Calculated properties

Calculations on GaNBr (C2/m) with r2SCAN+rVV10 yield a hole effective mass (harmonic mean over directions) of 0.662 m_0.
Calculations on AuC2N3 (#63) with r2SCAN+D3(BJ) (remark: doubtful) yield a hole effective mass (harmonic mean over directions) of 0.853 m_0.
With GGA-PBEsol, we obtain for scheelite-type calcium selenate (remark: doubtful) a hole effective mass (harmonic mean over directions) of 5.892 m_0.
Calculations on Ba2CaSe3 (#164) with r²SCAN yield a hole effective mass (harmonic mean over directions) of 0.546 m_0, a Voigt–Reuss–Hill shear modulus of 25.16 GPa, an E_Hill of 63.02 GPa, a single-crystal elastic constant C11 of 71.75 GPa and a single-crystal elastic constant C12 of 24.02 GPa.
Calculations on K2LiGaF6 (#225) (under 2.5 GPa) with vdW-DF3-opt2 (remark: doubtful) yield a hole effective mass (harmonic mean over directions) of 2.488 m_0.
Calculations on C6H10S2 (#14) with r2SCAN+D3(BJ) yield a hole effective mass (harmonic mean over directions) of 1.486 m_0.
Calculations on Y2PdZnO6 (#148) with r²SCAN yield a hole effective mass (harmonic mean over directions) of 1.739 m_0.
Calculations on InSO3H (#2) with r²SCAN (remark: doubtful) yield a hole effective mass (harmonic mean over directions) of 1.843 m_0.
Calculations on In4Ga2AlP7 (R3m) with r²SCAN yield a hole effective mass (harmonic mean over directions) of 0.229 m_0.
With mTASK, we obtain for Cd5BeS3Te3 (#8) a hole effective mass (harmonic mean over directions) of 0.431 m_0.
With BEEF-vdW, we obtain for CCl3F3Ge (#12) (cell parameters taken from CCl3F3Si) (remark: doubtful) a hole effective mass (harmonic mean over directions) of 3.234 m_0.
Calculations on Bi2PbO5 (#36) with r²SCAN yield a hole effective mass (harmonic mean over directions) of 2.043 m_0 and a median of the optical transition energies of 6.066 eV.